PET-OMAD-S (machine-learned potential) predicts that tetragonal Ga2PdIrSr [I-4m2, tetragonal] has a volume of 19 Å³/atom.
Stillinger-Weber (force field) predicts that monoclinic Zn7Se4S2Te [Cm, monoclinic] has a volume of 23 Å³/atom.
DFT (PBEsol) predicts that AgPd [P4/mmm] (3 + 3 superlattice) has a volume of 16 Å³/atom.
PET-OMat-S (machine-learned potential) gives tetragonal Sr2SiO4 [I4/mmm, tetragonal] a volume of 12 Å³/atom.